{"compound": "Sc5SiTe4", "space_group": "I4/m", "method": "LDA", "remark": "doubtful: it includes the strain energy of another functional's geometry", "enthalpy of formation [eV per atom]": -1.14}
{"compound": "K2H4FeS2O10", "space_group": "P-1", "method": "PBEsol", "enthalpy of formation [eV per atom]": -1.51}
{"compound": "TiReCo4", "space_group": "F-43m", "method": "PBEsol", "enthalpy of formation [eV per atom]": -0.12}
{"compound": "PbCuSc", "space_group": "P6_3mc", "method": "PBEsol", "enthalpy of formation [eV per atom]": -0.35}
{"compound": "Au6CuAl2", "space_group": "C2/m", "method": "HSE06", "remark": "doubtful: it includes the strain energy of another functional's geometry", "enthalpy of formation [eV per atom]": -0.21}
{"compound": "Au2ZnGeS2Se2", "space_group": "Fmm2", "method": "SevenNet-l3i5 (machine-learned potential)", "enthalpy of formation [eV per atom]": -0.18}
{"compound": "PtPdFeMg", "space_group": "Pmma", "system": "Pmma order with 75% unlike pairs", "method": "PET-OMat-S (machine-learned potential)", "enthalpy of formation [eV per atom]": -0.42}
{"compound": "BaHTeI", "space_group": "P6_3mc", "method": "SevenNet-0 (machine-learned potential)", "enthalpy of formation [eV per atom]": -1.10}
{"compound": "SnMn", "space_group": "C2/m", "method": "AM05", "remark": "doubtful: it includes the strain energy of another functional's geometry", "enthalpy of formation [eV per atom]": 0.13}
{"compound": "Pb3GeSi10", "space_group": "R3m", "method": "PBEsol", "enthalpy of formation [eV per atom]": 0.27}
{"compound": "PtPdLu4N4", "space_group": "Cmmm", "method": "r2SCAN", "enthalpy of formation [eV per atom]": -1.66}
{"compound": "PtCd4", "space_group": "Ccce", "method": "HSE06", "remark": "doubtful: it includes the strain energy of another functional's geometry", "enthalpy of formation [eV per atom]": -0.07}